Calculated properties

- clean Cu(111) surface, reaction HfCl4 → HfCl3* + Cl* at a full inhibitor layer of ethanol (bound by EtOH → C2H5O* + ½ H2; 4.7 per nm²), at a gas pressure of 10 Pa, in a 1.48 nm² simulation cell: transition-state theory on optB88-vdW//r2SCAN+rVV10 (remark: not checked against measurements; an inhibitor lifts off the surface, over an unknown barrier; from a constrained structure, not a true saddle; includes a rearrangement of the surface; the inhibitors move aside, over an unknown barrier; the top may be a constrained point on the way into the layer; with estimated vibrations) Arrhenius activation energy of the reaction from the adsorbed state (250 °C) 0.46 eV, log10 of the rate constant of the reaction from the adsorbed state in s⁻¹ (250 °C) 8.6, log10 of the reverse rate constant in s⁻¹ (250 °C) -11.9, log10 of the reaction probability per collision (250 °C) -4.3
- fluorine-functionalized amorphous HfO₂ at a coverage of 6.7 F/nm², reaction [C4H9S]* + Ru(tmm)(CO)3 → [C4H9S]Ru(tmm)(CO)2* + CO (Ru(tmm)(CO)3 = tricarbonyl(trimethylenemethane)ruthenium) at a full inhibitor layer of butanethiol (bound by BuSH + F* → C4H9S* + HF; 4.2 per nm²), at a gas pressure of 10 Pa, in a 1.19 nm² simulation cell: transition-state theory on HSE06-D3(BJ)//r2SCAN+rVV10 (remark: not checked against measurements; an unconfirmed saddle; one patch of a glass that a learned potential made; the slab has a lower form; with estimated vibrations) Arrhenius activation energy of the reaction from the adsorbed state (250 °C) 2.32 eV, log10 of the rate constant of the reaction from the adsorbed state in s⁻¹ (250 °C) -9.7, log10 of the reverse rate constant in s⁻¹ (250 °C) 8.6, log10 of the reaction probability per collision (250 °C) -21.7
- Ru(0001) surface covered by disordered RuO₂ with 3.8 OH/nm² (Ru native-oxide model), reaction Ru(EtCp)2 → C14H17Ru* + H* (by C-H scission; Ru(EtCp)2 = bis(ethylcyclopentadienyl)ruthenium) at a full inhibitor layer of acetic acid (bound by AcOH + OH* → C2H3O2* + H2O; 3.8 per nm²), less one molecule per cell,, at a gas pressure of 10 Pa, in a 1.57 nm² simulation cell: transition-state theory on r2SCAN+rVV10 (remark: not checked against measurements; from a constrained structure, not a true saddle; one patch of a glass that a learned potential made; the reference layer relaxed to a lower form; with estimated vibrations) Arrhenius activation energy of the reaction from the adsorbed state (250 °C) 1.48 eV, log10 of the prefactor of the reaction from the adsorbed state in s⁻¹ (250 °C) 13.5, log10 of the rate constant of the reaction from the adsorbed state in s⁻¹ (250 °C) -0.7, log10 of the reverse rate constant in s⁻¹ (250 °C) 6.1, log10 of the forward rate per site in s⁻¹, ignoring the reverse reaction (250 °C) -6.4
- 4H-SiC(0001), with one H on each top Si atom, reaction Si-H* + Hf(MeCp)2Me(OMe) → Si-Hf(MeCp)2(OMe)* + CH4 (Hf(MeCp)2Me(OMe) = methoxo(methyl)bis(methylcyclopentadienyl)hafnium), 0.98 nm² cell, gas at 10 Pa: transition-state theory on HSE06-D3(BJ)//r2SCAN+rVV10 (remark: r2SCAN+rVV10 missed its lab check on sticking probabilities; a lower path may exist; on the hexagonally stacked one of this polytype's two terraces) Arrhenius activation energy of the reaction from the adsorbed state (250 °C) 2.43 eV, log10 of the rate constant of the reaction from the adsorbed state in s⁻¹ (250 °C) -11.7, log10 of the reverse rate constant in s⁻¹ (250 °C) -5.4, log10 of the reaction probability per collision (250 °C) -22.8